DFT results

According to EAM (force field), hexagonal Ag7Au2 (space group P-62m) has an incompressibility of 106 GPa.
At the PET-OMAD-S (machine-learned potential) level, tetragonal AuMg5Zn2 (space group I4/mcm) shows an incompressibility of 52 GPa.